First-principles data

crystal	symmetry	system	method	remark	result
cubic AlCuPtIr	F4̄3m, No. 216	neutral vacant Pt site, 32-atom cell, from the pure elements	rev-vdW-DF2	doubtful: it includes the strain energy of another functional's geometry	formation energy E_f 1.56 eV
(110)-oriented tetragonal AuPd₂Hf surface	P4/mmm, No. 123	12.1 Å film	LDA (VWN)	-	D(E) averaged from about 0.2 eV below to about 0.2 eV above EF 0.413 states/eV per atom